{"compound": "cassiterite (tin dioxide)", "system": "F_O center, charge +1, atom: Sn with 5 O at 2.01 to 2.06 Å and 1 F at 2.21 Å, 2.2 Å from the defect", "method": "HSE06 ΔSCF on r2SCAN geometries", "remark": "such values missed their lab check, which had only other elements", "change in tin 3d binding energy from its perfect-crystal value [eV]": 0.76}